At the DFT-r2SCAN level, CdTe (F-43m) with Sb on 3.12% of the Te sites (4.5×10²⁰ cm⁻³) (periodic array of neutral dopants, at the undoped r2SCAN+rVV10 lattice, no spin-orbit coupling) (remark: not checked against measurements) shows a dopant-induced energy shift of the lowest-lying state split from the valence-band edge of -0.349 eV, a spectral weight of the lowest sublevel of the split valence band edge of 16 %, a doping shift ΔEv of the second-lowest-energy component of the split VB edge of 0.143 eV and a spectral weight of the second-lowest VBM-derived level of 83 %. According to LAK on r²SCAN+rVV10 geometries, 2H-WSe2 (P63/mmc) with Os on 4.17% of the W sites (6.7×10²⁰ cm⁻³) (bulk layered crystal, periodic array of neutral dopants, at the undoped r2SCAN+rVV10 lattice, site symmetry mm2, no spin-orbit coupling) (remark: not checked against measurements) has a dopant-induced energy shift of the lowest-lying state split from the valence-band edge of -0.093 eV, a spectral weight of the lowest sublevel of the split valence band edge of 85 %, a doping shift ΔEv of the second-lowest-energy component of the split VB edge of 0.294 eV and a spectral weight of the second-lowest VBM-derived level of 11 %. According to TASK on r²SCAN+rVV10 geometries, 2H-stacked MoTe2 (P63/mmc) in which bromine substitutes for 2.08% of the tellurium atoms (impurity density 5.4×10²⁰ cm⁻³) (bulk van der Waals crystal, ordered neutral dopants, lattice fixed at undoped-host r2SCAN+rVV10 values, m (Cs) site, without spin-orbit coupling) (remark: not checked against measurements; another form is close in energy, and other methods may prefer it) has a shift of the lowest minority-spin VBM-derived level upon doping of -0.029 eV, a minority-spin spectral weight of the lowest VBM sublevel of 65 %, a shift due to doping of the second-lowest minority-spin level arising from the splitting of the valence band maximum (VBM) of 0.043 eV and a host VBM character of the second-lowest VBM-derived minority-spin level of 30 %. At the DFT-r2SCAN level, Zn-doped 3C-SiC (F-43m) with 6.25% of the Si sites substituted (3.0×10²¹ cm⁻³) (periodic dopants in the neutral charge state, lattice vectors of the r2SCAN-relaxed undoped host, spin-orbit effects omitted) (remark: not checked against measurements; its carriers are neither clearly free nor bound; the valence band edge is ill-defined) shows a shift of the lowest minority-spin VBM-derived level upon doping of -0.433 eV, a minority-spin spectral weight of the lowest VBM sublevel of 44 %, a shift due to doping of the second-lowest minority-spin level arising from the splitting of the valence band maximum (VBM) of 0.684 eV and a host VBM character of the second-lowest VBM-derived minority-spin level of 49 %. At the LAK on r²SCAN+rVV10 geometries level, HfS2 (P-3m1) with V replacing 11.1% of the Hf atoms, i.e. 1.7×10²¹ V atoms per cm³ (layered crystal in bulk form, neutral dopant superlattice, r2SCAN+rVV10 cell parameters of the undoped host, SOC excluded) (remark: not checked against measurements; the valence band edge is ill-defined) shows a shift of the lowest majority-spin VBM-derived level upon doping of 0.043 eV, a spectral weight of the lowest component of the split valence band maximum in the majority-spin channel of 66 %, a dopant-induced shift ΔE of the second-lowest sublevel of the majority-spin valence-band edge of 0.088 eV and a spectral weight of the second-lowest VBM-derived level (majority spin) of 33 %. According to LAK on r²SCAN geometries, Zn2SnO4 (P4122) with 6.25% Sb substitution for Zn (1.5×10²¹ cm⁻³) (neutral dopant in a periodic supercell, site coordinated by 4 O, undoped r2SCAN lattice parameters, site symmetry 2, without SOC) (remark: not checked against measurements) has a dopant-induced energy shift of the lowest-lying state split from the valence-band edge of -0.162 eV, a spectral weight of the lowest sublevel of the split valence band edge of 24 %, a doping shift ΔEv of the second-lowest-energy component of the split VB edge of -0.065 eV, a spectral weight of the second-lowest VBM-derived level of 10 %, a third-lowest valence band edge sublevel shift on doping of 0.001 eV and a spectral weight of the third-lowest level into which the valence band edge splits of 58 %. According to LAK on r²SCAN geometries, Zn2SnO4 (P4122) with Si at 3.12% of the Zn positions and a dopant density of 7.7×10^20 cm^-3 (neutral dopant in a periodic supercell, site coordinated by 4 O, undoped r2SCAN lattice parameters, site symmetry 2, without SOC) (remark: not checked against measurements; another form is close in energy, and other methods may prefer it) has a dopant-induced energy shift of the lowest-lying state split from the valence-band edge of -0.087 eV, a spectral weight of the lowest sublevel of the split valence band edge of 39 %, a doping shift ΔEv of the second-lowest-energy component of the split VB edge of 0.033 eV and a spectral weight of the second-lowest VBM-derived level of 51 %. At the LAK on r²SCAN geometries level, MgZnO2, Pmc2₁ phase, with 12.5% of Zn replaced by W (2.6 × 10^21 cm^-3) (chemically ordered alloy, supercell of neutral dopants, lattice constants from undoped r2SCAN, m dopant site, SOC not included) (remark: not checked against measurements; the host is distorted throughout the cell; another form is close in energy, and other methods may prefer it; the valence band edge is ill-defined) shows a shift of the lowest majority-spin VBM-derived level upon doping of -0.518 eV, a spectral weight of the lowest component of the split valence band maximum in the majority-spin channel of 10 %, a dopant-induced shift ΔE of the second-lowest sublevel of the majority-spin valence-band edge of -0.071 eV and a spectral weight of the second-lowest VBM-derived level (majority spin) of 40 %. At the DFT-r2SCAN level, wurtzite CdS (P6₃mc) in which 1.39% of the S sites hold Cl, a dopant density of 2.8×10²⁰ cm⁻³ (neutral dopants in a periodic supercell, lattice constants fixed at the undoped r2SCAN+rVV10 values, without SOC) (remark: not checked against measurements) shows a dopant-induced energy shift of the lowest-lying state split from the valence-band edge of -0.255 eV, a spectral weight of the lowest sublevel of the split valence band edge of 8 %, a doping shift ΔEv of the second-lowest-energy component of the split VB edge of 0.000 eV and a spectral weight of the second-lowest VBM-derived level of 90 %. At the LAK on r²SCAN geometries level, heavily doped GaP (F-43m) with 3.12% substitution of Ga by Cd ([Cd] = 7.7×10²⁰ cm⁻³) (periodic dopants in the neutral charge state, lattice vectors of the r2SCAN-relaxed undoped host, spin-orbit effects omitted) (remark: not checked against measurements) shows a dopant-induced energy shift of the lowest-lying state split from the valence-band edge of -0.627 eV, a spectral weight of the lowest sublevel of the split valence band edge of 9 %, a doping shift ΔEv of the second-lowest-energy component of the split VB edge of 0.136 eV and a spectral weight of the second-lowest VBM-derived level of 90 %. At the LAK on r²SCAN geometries level, P6_3mc ZnO with a substitutional Bi_Zn concentration of 5.9×10²⁰ cm⁻³ (1.39% of Zn sites) (periodic dopants in the neutral charge state, lattice vectors of the r2SCAN-relaxed undoped host, spin-orbit effects omitted) (remark: not checked against measurements) shows a dopant-induced energy shift of the lowest-lying state split from the valence-band edge of -0.258 eV, a spectral weight of the lowest sublevel of the split valence band edge of 12 %, a doping shift ΔEv of the second-lowest-energy component of the split VB edge of 0.029 eV and a spectral weight of the second-lowest VBM-derived level of 83 %. According to TASK on r²SCAN+rVV10 geometries, HfS2 (P-3m1) with As replacing 5.56% of the S atoms, i.e. 1.7×10²¹ As atoms per cm³ (layered crystal in bulk form, neutral dopant superlattice, r2SCAN+rVV10 cell parameters of the undoped host, SOC excluded) (remark: not checked against measurements; its carriers are neither clearly free nor bound; the valence band edge is ill-defined) has a shift of the lowest minority-spin VBM-derived level upon doping of -0.232 eV, a minority-spin spectral weight of the lowest VBM sublevel of 51 %, a shift due to doping of the second-lowest minority-spin level arising from the splitting of the valence band maximum (VBM) of 0.841 eV and a host VBM character of the second-lowest VBM-derived minority-spin level of 42 %. According to TASK on r²SCAN geometries, crystalline GaP (F-43m) containing 6.25 Cd_Ga impurities per hundred Ga sites (1.5×10²¹ cm⁻³) (periodic dopants in the neutral charge state, lattice vectors of the r2SCAN-relaxed undoped host, spin-orbit effects omitted) (remark: not checked against measurements) has a dopant-induced energy shift of the lowest-lying state split from the valence-band edge of -0.863 eV, a spectral weight of the lowest sublevel of the split valence band edge of 7 %, a doping shift ΔEv of the second-lowest-energy component of the split VB edge of 0.204 eV and a spectral weight of the second-lowest VBM-derived level of 90 %. At the TASK on r²SCAN geometries level, 4H-SiC (space group P6₃mc) in which Mg replaces 6.25% of the Si atoms (3.0×10²¹ cm⁻³) (uncharged dopants in a regular array, each on a quasi-cubic site next to 4 carbon atoms, r2SCAN lattice as before doping, 3m symmetry at the dopant, SOC ignored) (remark: not checked against measurements; another form is close in energy, and other methods may prefer it; the valence band edge is ill-defined) shows a shift of the lowest minority-spin VBM-derived level upon doping of -0.157 eV, a minority-spin spectral weight of the lowest VBM sublevel of 71 %, a shift due to doping of the second-lowest minority-spin level arising from the splitting of the valence band maximum (VBM) of 1.556 eV and a host VBM character of the second-lowest VBM-derived minority-spin level of 22 %. At the DFT-r2SCAN level, As-doped AlN (P63mc, 2.78% of N sites substituted, 1.3×10²¹ cm⁻³) (periodic dopants in the neutral charge state, lattice vectors of the r2SCAN-relaxed undoped host, spin-orbit effects omitted) (remark: not checked against measurements; the valence band edge is ill-defined) shows a dopant-induced energy shift of the lowest-lying state split from the valence-band edge of -0.201 eV, a spectral weight of the lowest sublevel of the split valence band edge of 74 %, a doping shift ΔEv of the second-lowest-energy component of the split VB edge of 0.747 eV and a spectral weight of the second-lowest VBM-derived level of 23 %. At the HSE06 on r²SCAN geometries level, Zn-doped 3C-SiC (F-43m) with 3.12% of the Si sites substituted (1.5×10²¹ cm⁻³) (periodic dopants in the neutral charge state, lattice vectors of the r2SCAN-relaxed undoped host, spin-orbit effects omitted) (remark: not checked against measurements; its carriers are neither clearly free nor bound; the valence band edge is ill-defined) shows a shift of the lowest minority-spin VBM-derived level upon doping of -0.241 eV, a minority-spin spectral weight of the lowest VBM sublevel of 65 %, a shift due to doping of the second-lowest minority-spin level arising from the splitting of the valence band maximum (VBM) of 0.945 eV and a host VBM character of the second-lowest VBM-derived minority-spin level of 32 %. At the HSE06 on r²SCAN geometries level, BP (F-43m) with Ge on 3.12% of the P sites (1.3×10²¹ cm⁻³) (periodic array of neutral dopants, at the undoped r2SCAN lattice, no spin-orbit coupling) (remark: not checked against measurements) shows a dopant-induced energy shift of the lowest-lying state split from the valence-band edge of -1.123 eV, a spectral weight of the lowest sublevel of the split valence band edge of 7 %, a doping shift ΔEv of the second-lowest-energy component of the split VB edge of 0.235 eV and a spectral weight of the second-lowest VBM-derived level of 92 %. According to TASK on r²SCAN geometries, SiGe (F-43m) with Mg on 1.56% of the Si sites (3.7×10²⁰ cm⁻³) (ordered alloy, periodic array of neutral dopants, at the undoped r2SCAN lattice, no spin-orbit coupling) (remark: not checked against measurements; its carriers are neither clearly free nor bound; the valence band edge is ill-defined) has a shift of the lowest minority-spin VBM-derived level upon doping of -0.341 eV, a minority-spin spectral weight of the lowest VBM sublevel of 29 %, a shift due to doping of the second-lowest minority-spin level arising from the splitting of the valence band maximum (VBM) of 0.220 eV and a host VBM character of the second-lowest VBM-derived minority-spin level of 69 %. According to HSE06 on r²SCAN geometries, the P-4m2 phase of Si3Ge in which lead substitutes for 4.17% of the silicon atoms (1.5×10²¹ dopants per cm³) (ordered alloy host, neutral periodic dopants, site surrounded by 2 Si and 2 Ge, undoped r2SCAN lattice kept, Wyckoff site symmetry mm2, no SOC) (remark: not checked against measurements; another form is close in energy, and other methods may prefer it) has a dopant-induced energy shift of the lowest-lying state split from the valence-band edge of 0.093 eV, a spectral weight of the lowest sublevel of the split valence band edge of 46 %, a doping shift ΔEv of the second-lowest-energy component of the split VB edge of 0.135 eV and a spectral weight of the second-lowest VBM-derived level of 45 %. According to TASK on r²SCAN geometries, MgZnO2 (Pmc21) with Cl on 6.25% of the O sites (2.6×10²¹ cm⁻³) (ordered alloy, periodic array of neutral dopants, site beside 2 Mg and 2 Zn, at the undoped r2SCAN lattice, site symmetry m, no spin-orbit coupling) (remark: not checked against measurements; another form is close in energy, and other methods may prefer it) has a dopant-induced energy shift of the lowest-lying state split from the valence-band edge of -0.490 eV, a spectral weight of the lowest sublevel of the split valence band edge of 11 %, a doping shift ΔEv of the second-lowest-energy component of the split VB edge of -0.064 eV and a spectral weight of the second-lowest VBM-derived level of 76 %.